crystal & case & method & remark & stable charge with the Fermi level at the VBM of amorphous InGaZn4O7 [e] & stable charge with the Fermi level at the CBM of amorphous InGaZn4O7 [e] \\
\hline
Ge on Zn's site with added H near the interface of amorphous Al2O3 on amorphous InGaZn4O7 & 2.3 Å into the amorphous InGaZn4O7 from interface 1 & TASK & one site in one model; shallow levels aren't counted; includes a wider rearrangement of the stack; its depth differs with its charge & 3 & 1 \\